ZnAlSbTe [R3m] was studied in r²SCAN+rVV10, where its ρ$_{calc}$ equals 4.95 g/cm^3, its energy relative to the most stable decomposition products equals 9 meV per atom and its cohesive energy (E$_{coh}$) equals 3.06 eV/atom.
Within DFT-r2SCAN, La$_{3}$Cu$_{2}$ [C2/m] is found to have a ρ$_{calc}$ of 6.53 g/cm^3, an energy relative to the most stable decomposition products of 23 meV per atom, a cohesive energy (E$_{coh}$) of 4.03 eV/atom and an electronic density of states at the Fermi level N(E$_{F}$) of 0.93 per eV per atom.
Ca$_{3}$GaN$_{3}$ [P6$_{3}$/m] was studied in DFT-r2SCAN, where its ρ$_{calc}$ equals 3.44 g/cm^3, its energy relative to the most stable decomposition products equals -8 meV per atom and its cohesive energy (E$_{coh}$) equals 4.32 eV/atom.
Within r²SCAN+rVV10, Cu$_{2}$MgIn$_{2}$S$_{5}$ [C222$_{1}$] is found to have a ρ$_{calc}$ of 4.23 g/cm^3, an energy relative to the most stable decomposition products of 18 meV per atom and a cohesive energy (E$_{coh}$) of 3.89 eV/atom.